gaseous ZrH, name: zirconium monohydride; ωB97M-V//ωB97X-D3(BJ) (remark: a ground state's spin is unsure); Zr 5s share of the orbital emptied by vertical ionization: 73 %; Zr 4d share of the orbital emptied by vertical ionization: 22 %; share of the orbital emptied by vertical ionization that lies outside the free atoms' occupied shells: 4 %; root-mean-square radius of the orbital emptied by vertical ionization: 2.0 Å